{"compound": "pair of neutral Y and Ba atoms in vacuum", "system": "lowest-lying electronic state obtained", "method": "scalar-relativistic r2SCAN", "HOMO eigenvalue at an interatomic distance of 2.4 Å [eV]": -2.65, "HOMO eigenvalue at an interatomic distance of 2.6 Å [eV]": -2.69, "HOMO eigenvalue at an interatomic distance of 2.8 Å [eV]": -2.58}